Task: estimate the HSE06 result for ScHfP2 (110) (space group I4_1/amd, tetragonal) (9.2 Å film) (remark: doubtful: it includes the strain energy of another functional's geometry).
Answer: surface energy 1.69 J m⁻²

Q: What does r²SCAN+SOC give for TaSn (001) (space group P2_13, cubic) (13.5 Å film)?
A: The surface energy is 1.44 J m⁻².

Q: What does WC give for PdAu8 (110) (space group I4/mmm, tetragonal) (12.2 Å film) (remark: doubtful: it includes the strain energy of another functional's geometry)?
A: The surface energy is 1.43 J m⁻².

Task: estimate the HSE06 result for Pt4Ni (110) (space group I4/m, tetragonal) (12.9 Å film) (remark: doubtful: it includes the strain energy of another functional's geometry).
Answer: surface energy 1.91 J m⁻²

Task: estimate the PET-OMat-S (machine-learned potential) result for PbCd4Te5 (100) (space group Imm2, orthorhombic) (4.6 Å film).
Answer: surface energy 0.15 J m⁻²

Task: estimate the PET-MAD-S 1.6 (machine-learned potential) result for BaMgAu2Ga (100) (space group I-4m2, tetragonal) (4.4 Å film).
Answer: surface energy 0.79 J m⁻²

Task: estimate the rigid-ion Morse (force field) result for the (010) surface of Cr2O3 (space group Immm) (5.8 Å film) (remark: not the ground state).
Answer: surface energy 2.72 J m⁻²

Task: estimate the HSE06 result for NbRh (100) (space group Pmma, orthorhombic) (20.4 Å film) (remark: doubtful: it includes the strain energy of another functional's geometry).
Answer: surface energy 2.22 J m⁻²